r2SCAN predicts that Mg2Fe3Si3N8 (P1) has a density of 3.97 g/cm³, an energy above competing phases of 71 meV/atom, a cohesive energy of 5.21 eV/atom and a states at Fermi level of 0.33 per eV per atom. r²SCAN+rVV10 gives the NaKSb₂Se₂S₂(10-1) surface (P1) a surface energy of 0.3 J/m2. r²SCAN+U predicts that the (121) surface of Mg3VO4 (P2/c) has an ionization potential of 2.5 eV. r2SCAN gives rhombohedral lanthanum tungsten nitride a shear modulus of 57 GPa and a Young's modulus of 155 GPa. r²SCAN+U predicts that Co₂La₂O₅ (Pnma) has a bulk modulus of 118 GPa. r2SCAN gives Al₂LiNa₉K₂As₆ (P1) a density of 2.77 g/cm³, an energy above competing phases of 50 meV/atom and a cohesive energy of 2.49 eV/atom. r2SCAN gives the Ga₈Cu₂Na(103) surface (I4/mmm) a work function of 3.9 eV. r²SCAN+rVV10 predicts that GaY₅Se₄ (I4/m) has a density of 5.69 g/cm³, an energy above competing phases of -8 meV/atom, a cohesive energy of 5.41 eV/atom and a states at Fermi level of 0.30 per eV per atom. r2SCAN gives TiMgLu₂O₆ (P2₁/c) a formation energy of -3.6 eV/atom. r²SCAN, of the electrons alone, at long wavelengths predicts that TiLi₂S₃ (Fddd) has a birefringence of 0.360 and a refractive index of 3.017. r2SCAN predicts that the (112) surface of Cs2VSe3 (Cmcm) has a surface energy of 0.2 J/m2. r2SCAN predicts that Sn₂TiO₆ (P4₂/mnm) has a density of 6.09 g/cm³, an energy above competing phases of 33 meV/atom and a cohesive energy of 5.43 eV/atom. r2SCAN gives niobium monoselenide (R-3m) a bulk modulus of 94 GPa. r2SCAN predicts that the HgMg₂(001) surface (P4/nmm) has a work function of 3.8 eV. r2SCAN gives Ba₃C₄N₂ (P2₁/c) a volume of 20 Å³/atom. r2SCAN predicts that Au₃Ag₂Rb (Cmmm) has a density of 11.06 g/cm³, an energy above competing phases of 38 meV/atom, a cohesive energy of 2.95 eV/atom and a states at Fermi level of 0.23 per eV per atom. Boltzmann equation in the hybrid HSE06 gives Mg2Ge3O8 (C2/m) (temperature: 300) a mean lattice thermal conductivity at 300 K by the Boltzmann equation in HSE06 of 18.77 W/(m K), a lattice thermal conductivity in its worst direction at 300 K by the Boltzmann equation in HSE06 of 14.12 W/(m K), a ratio of the best direction's lattice thermal conductivity to the worst's at 300 K by the Boltzmann equation in HSE06 of 1.70, a mean width of the phonons, as a share of their frequency, at 300 K by the Boltzmann equation in HSE06 of 1.40 % and a share of the lattice thermal conductivity that is tunnelling between modes at 300 K by the Boltzmann equation in HSE06 of 3.00 %. DD-r²SCANH predicts that NaSiB₃ (R-3m) has a calculated band gap of 3.6 eV. r2SCAN gives K5AlO4 (Pbca) a density of 2.57 g/cm³, an energy above competing phases of -17 meV/atom and a cohesive energy of 3.81 eV/atom. r2SCAN predicts that CuLa₂Si₃ (P-6m2) (spin-orbit: if heavy) has a logarithmic mean energy of the phonons that couple in r2SCAN, with any correction for spin-orbit coupling of 19.3 meV, a London penetration depth without defects in r2SCAN, with any correction for spin-orbit coupling of 62 nm, a coherence length without defects in r2SCAN, with any correction for spin-orbit coupling of 520 nm, a spread of the superconducting gap over the Fermi surface in r2SCAN, with any correction for spin-orbit coupling of 72 % and a product of λ and the phonons' mean square energy in r2SCAN, with any correction for spin-orbit coupling of 295 meV². r2SCAN predicts that the CoFe₂P₆(10-3) surface (P-1) (without spin polarization) (remark: may be polar) has a surface energy of 1.9 J/m2. strained cells' levels (r²SCAN, without spin-orbit coupling) predicts that HgSe₄ (P3₁21) (temperature: 600, bands: hse06, carriers: electrons, doping: 19) has an electrons' deformation potential of 0.9 eV. r2SCAN predicts that CdAlSiAs3 (P21) has a volume of 24 Å³/atom. r2SCAN gives In₂NiLa₆ (Fm-3m) a formation energy of -0.4 eV/atom.